Calculations on trigonal CN$_2$Nb$_2$Ti in P3m1, trigonal (+2.4% axial strain in the [11$\bar{2}$0] direction) with AM05 yield a DOS within ~0.2 eV of E$_F$ of 0.462 states/eV per atom. With optB88-vdW, we obtain for cubic Al in Im$\bar{3}$m, cubic a DOS within ~0.2 eV of E$_F$ of 0.428 states/eV per atom, a Fermi-surface average of v$_F$ of 16.98 10⁵ m/s and an E − E$_{hcp}$ of 61.38 meV/atom. With DFT-r2SCAN, we obtain for hexagonal GeHfRh in P$\bar{6}$2m, hexagonal ((0001) plane strained biaxially by -2%) a DOS within ~0.2 eV of E$_F$ of 0.488 states/eV per atom and a half-trace of the in-plane stress tensor (compression negative) of -5.745 GPa. Calculations on tetragonal Al$_2$AsCTl in P4mm, tetragonal with DFT (LDA) (remark: doubtful) yield a DOS within ~0.2 eV of E$_F$ of 0.123 states/eV per atom.